1. Hf₅Sc₃In (Fmm2): r2SCAN+SOC (remark: doubtful: it includes the strain energy of another functional's geometry) mixing energy relative to Sc₈In and Hf₈In in the I4/mmm structure 40.05 meV/atom
2. Hf₃Sc₅In (Imm2): LDA (remark: doubtful: it includes the strain energy of another functional's geometry) mixing energy relative to Sc₈In and Hf₈In in the I4/mmm structure 37.50 meV/atom